[GGA-PBEsol] orthorhombic Ir6NiGa5 (Immm, #71), (001) facet, 19.1 Å film: vacuum work function = 5.12 eV
[WC] CrRu3 (P63/mmc), (0001) surface, 6.3 Å film: vacuum work function = 4.69 eV
[GGA-PBEsol] rhombohedral BaZnAl2 (R-3m, #166), (11-20) facet, 8.6 Å film: vacuum work function = 3.48 eV
[r2SCAN+D3(BJ)] tetragonal IrPd2Zn5 (I4/mmm, #139), (100) facet, 7.8 Å film: vacuum work function = 4.49 eV